When hexagonal delafossite AgFeO₂ (gap: G0W0, wavelength: 248, period: 100, width: 30, height: 150) is calculated with r²SCAN+U with the gap of VASP's G₀W₀@r²SCAN, with independent particles, the real part of the film's complex refractive index at 248 nm is 2.51 and the extinction coefficient k of the film at 248 nm is 1.89.
When chalcopyrite LiGaTe₂ (gap: HSE06, wavelength: 248, period: 100, width: 30, height: 100) is calculated with r²SCAN with the gap of HSE06, with independent particles, the real part of the film's complex refractive index at 248 nm is 2.76 and the extinction coefficient k of the film at 248 nm is 1.57.
We ran r²SCAN, with independent particles on gray As [R3̄m, no. 166] (gap: HSE06, wavelength: 248, period: 100, width: 30, height: 150) and found that its real part of the film's complex refractive index at 248 nm is 1.06 and its extinction coefficient k of the film at 248 nm is 2.71.
When trigonal Mg1 Ni1 Te2 [P3̄m1, no. 164] (gap: own, wavelength: 248, period: 100, width: 30, height: 150) is calculated with r²SCAN, with independent particles, the real part of the film's complex refractive index at 248 nm is 2.76 and the extinction coefficient k of the film at 248 nm is 2.16.
When Ag2CuFeO4 [P2/m] (gap: own, wavelength: 248, period: 100, width: 30, height: 150) is calculated with r²SCAN+U, with independent particles, the real part of the film's complex refractive index at 248 nm is 1.96 and the extinction coefficient k of the film at 248 nm is 2.01.
When monoclinic NaNiO₂ (gap: G0W0, wavelength: 248, period: 100, width: 30, height: 150) is calculated with r²SCAN+U with the gap of VASP's G₀W₀@r²SCAN, with independent particles, the real part of the film's complex refractive index at 248 nm is 1.69 and the extinction coefficient k of the film at 248 nm is 1.23.
When K4Fe2O5 [P21/c] (gap: HSE06, wavelength: 248, period: 100, width: 30, height: 150) is calculated with r²SCAN with the gap of HSE06, with independent particles, the real part of the film's complex refractive index at 248 nm is 2.15 and the extinction coefficient k of the film at 248 nm is 0.84.
When tetragonal Sr₂NiMoO₆ (gap: HSE06, wavelength: 248, period: 100, width: 30, height: 100) is calculated with r²SCAN+U with the gap of HSE06, with independent particles, the real part of the film's complex refractive index at 248 nm is 2.75 and the extinction coefficient k of the film at 248 nm is 1.60.
When tetragonal Bi3 O2 S3 [I4/mmm, no. 139] (gap: G0W0, wavelength: 248, period: 100, width: 30, height: 150) is calculated with r²SCAN+rVV10 with the gap of G₀W₀@r²SCAN, with independent particles, the real part of the film's complex refractive index at 248 nm is 2.99 and the extinction coefficient k of the film at 248 nm is 1.96.
We ran r²SCAN with the gap of VASP's r²SCAN+rVV10, with independent particles on cubic Co3 S4 [Fd3̄m, no. 227] (gap: own, wavelength: 248, period: 100, width: 30, height: 150) and found that its real part of the film's complex refractive index at 248 nm is 1.70 and its extinction coefficient k of the film at 248 nm is 1.62.
When orthorhombic Ag1 La1 Ni1 [Cmcm, no. 63] (gap: HSE06, wavelength: 248, period: 100, width: 30, height: 150) is calculated with PBEsol, with independent particles, the real part of the film's complex refractive index at 248 nm is 1.40 and the extinction coefficient k of the film at 248 nm is 2.29.
When MnP-type PdGe [Pnma, no. 62] (gap: HSE06, wavelength: 248, period: 100, width: 30, height: 150) is calculated with PBEsol, with independent particles, the real part of the film's complex refractive index at 248 nm is 2.01 and the extinction coefficient k of the film at 248 nm is 2.43.
When orthorhombic Cr1 Cu1 S4 Sn1 [Imma, no. 74] (gap: HSE06, wavelength: 248, period: 100, width: 30, height: 200) is calculated with r²SCAN with the gap of HSE06, with independent particles, the real part of the film's complex refractive index at 248 nm is 2.68 and the extinction coefficient k of the film at 248 nm is 1.41.
We ran PBEsol, with independent particles on tetragonal As2 Pd2 Sr1 [I4/mmm, no. 139] (gap: HSE06, wavelength: 248, period: 100, width: 30, height: 150) and found that its real part of the film's complex refractive index at 248 nm is 2.15 and its extinction coefficient k of the film at 248 nm is 1.57.
We ran PBEsol, with independent particles on orthorhombic Ag1 La1 Pt1 [Cmcm, no. 63] (gap: HSE06, wavelength: 248, period: 100, width: 30, height: 150) and found that its real part of the film's complex refractive index at 248 nm is 1.78 and its extinction coefficient k of the film at 248 nm is 2.29.